At the HSE06 level, the polar o-phase of ZrO₂ (space group Pca2_1) doped with Mo at 12.5% of cation sites and charge-balanced by vacancies on 6.25% of cation sites (stress-free, one quasi-random Zr26Mo4O64 cell) (remark: not checked against measurements; the polar phase is strongly distorted) shows an a-axis lattice parameter of 5.362 Å, a lattice constant b of 5.035 Å and a lattice constant c of 5.102 Å.
At the r2SCAN+rVV10 level, Hf₀.₅Zr₀.₅O₂ (polar orthorhombic Pca2₁) doped with La on 12.5% of the cation sublattice and charge-balanced by vacancies on 3.12% of O sites ((001) film at +2% biaxial strain, one quasi-random Hf14Zr14La4O62 cell) (remark: not checked against measurements; the polar phase is strongly distorted) shows an a-axis lattice parameter of 5.393 Å, a lattice constant b of 5.214 Å and a lattice constant c of 5.096 Å.
According to r2SCAN+rVV10, polar orthorhombic Hf₀.₅Zr₀.₅O₂ with Ti substituting for 6.25% of the cations ((111) film at +1% biaxial strain, one quasi-random Hf15Zr15Ti2O64 cell) (remark: not checked against measurements) has an a-axis lattice parameter of 5.275 Å, a lattice constant b of 5.036 Å and a lattice constant c of 5.062 Å.
At the r2SCAN+rVV10 level, a rutile-type TiO₂–HfO₂ superlattice with (100) interfaces (3 and 3 cation planes in turn, stress-free, space group P2, the ideal rutile cell's axes) (remark: not checked against measurements) shows a cell length a of 4.703 Å, a lattice parameter b of 4.688 Å, a lattice parameter c of 3.123 Å, a volume per formula unit of 34.43 Å³ and a largest cell-angle deviation Δθ_max from 90° of 0.4 degrees.
At the LDA level, GaN, layered hexagonal, buckling suppressed by constraint, cation-site dopants Zn (8.33%) and Zr (8.33%) (stress-free, one quasi-random Ga40Zn4Zr4N48 cell) (remark: not checked against measurements) shows an a-axis lattice parameter of 3.320 Å and a lattice constant c of 4.684 Å.
According to LDA, wurtzite-type GaN with scandium substituted on 50% of the cation sites ((0001) film at +2% biaxial strain, one quasi-random Ga24Sc24N48 cell) (remark: not checked against measurements) has an a-axis lattice parameter of 3.426 Å and a lattice constant c of 4.803 Å.
According to r2SCAN+rVV10, rutile-phase TiO₂ containing 2 Al in place of Ti and 1 vacant O site per 8 formula units (lowest arrangement found, (110) film at -2% biaxial strain, space group Cm, the ideal rutile cell's axes a ≤ b) (remark: not checked against measurements) has a cell length a of 4.525 Å, a lattice parameter b of 4.525 Å, a lattice parameter c of 2.895 Å, a volume per formula unit of 29.58 Å³ and a largest cell-angle deviation Δθ_max from 90° of 3.7 degrees.
At the LDA level, perovskite CaTiO3 with 1 Al for Ti and 1 F for O in 8 formula units (lowest arrangement found, stress-free, space group P1, pseudocubic axes a ≤ b ≤ c) (remark: not checked against measurements) shows a cell length a of 3.741 Å, a lattice parameter b of 3.757 Å, a lattice parameter c of 3.777 Å, a volume per formula unit of 53.07 Å³, an average bond angle at anions shared by neighboring octahedra of 153.4 degrees and a largest cell-angle deviation Δθ_max from 90° of 1.2 degrees.